Task: estimate the RPBE result for Si2H6 adsorbed on bare Ru(0001) (coverage 0.99 per nm², reacted: split into Si2H2 (on Ru) and 4 × H (on Ru), 4 Si-H bonds opened).
Answer: shortest bond from adsorbate Si to surface Ru 2.35 Å

Task: estimate the rev-vdW-DF2 result for the cyclic fragment cyclo[CH(SiI₂)CHCHCHCH] on Ru/Si-terminated RuSi(110) with CsCl-type structure.
Answer: shortest bond from adsorbate Si to surface Ru 2.35 Å, shortest bond from adsorbate Si to surface Si 2.82 Å, shortest bond from adsorbate I to surface Ru 2.83 Å, shortest bond from adsorbate C to surface Ru 2.27 Å, longest I-Si bond length within the adsorbate 2.64 Å and Si-C bond length within the adsorbate 1.95 Å